c-indium oxide, molybdenum-gallium pair (Mo_In–Ga_In), charge +1, spin 1, on the In site with 6 O at a mean 2.18 Å and the In site with 6 O at a mean 2.19 Å, about C1 symmetry, nucleus: In with 6 O at 2.11 to 2.28 Å, 3.38 Å from the atom with the most spin
functional: r2SCAN on HSE06 geometries
remark: the isotropic part lacks core polarization
isotropic part of the ¹¹⁵In hyperfine interaction: 88.4 MHz
anisotropic ¹¹⁵In hyperfine interaction constant b (A∥ = a + 2b): 1.08 MHz

zinc-blende InP (F-43m), C on P's site next to a vacancy of P, charge +1, spin 1/2, about Cs symmetry, nucleus: In with 3 P at 2.53 to 2.54 Å, with the most spin
functional: HSE06 hybrid DFT
remark: this charge is never the stable one; the isotropic part lacks core polarization
isotropic part of the ¹¹⁵In hyperfine interaction: 585 MHz
anisotropic ¹¹⁵In hyperfine interaction constant b (A∥ = a + 2b): 74.2 MHz